Calculated properties

Crystal; Space group; System; Functional; Remark; ¹⁷O quadrupolar coupling constant CQ [MHz]; Local spin population from Voronoi analysis [electrons]
baddeleyite (ZrO2); -; complex formed by Cl incorporated on the O sublattice and Ta incorporated on the Zr sublattice (ClO–TaZr), charge +1, spin 1/2, on the O site with 3 Zr at a mean 2.09 Å, about C1 symmetry, nucleus: O with 1 Ta at 2.09 Å and 3 Zr at 2.17 to 2.26 Å, 2.09 Å from the atom with the most spin; r²SCAN on HSE06 geometries; -; 1.14; 0.030
α-Al2O3; R-3c; Ag incorporated on the Al sublattice (AgAl), charge +1, spin 1/2, about C1 symmetry, nucleus: O with 3 Al at 1.83 to 1.94 Å and 1 Ag at 2.07 Å, 2.07 Å from the atom with the most spin; r²SCAN on HSE06 geometries; -; -3.89; 0.221
monoclinic HfO2; -; complex formed by La incorporated on the Hf sublattice and La incorporated on the Hf sublattice (LaHf–LaHf), charge -1, spin 1/2, about C1 symmetry, nucleus: O with 2 Hf at 2.15 to 2.16 Å and 1 La at 2.54 Å, with the most spin; r²SCAN on HSE06 geometries; this charge is never the stable one; -12.6; 0.727
monoclinic Ga2O3; -; complex formed by Zr incorporated on the Ga sublattice and a native O interstitial (Zr_Ga–O_i), charge 0, spin 1/2, on the Ga site with 6 O at a mean 2.00 Å, about C1 symmetry, nucleus: O with 3 Ga at 1.81 to 1.97 Å, 4.41 Å from the atom with the most spin; r²SCAN on HSE06 geometries; this charge is never the stable one; 6.31; 0.031